Computed values

With r2SCAN+rVV10, we obtain for orthorhombic ClSTm in No. 59 an electrons per atom (filled shells, Tm 5d) of 1.7, an electrons per atom (filled shells, S 3p) of 4.7, a band centre from the valence band top (filled shells, S 3p) of -1.50 eV, an electrons per atom (filled shells, Cl 3p) of 5.4 and a band centre from the valence band top (filled shells, Cl 3p) of -2.55 eV.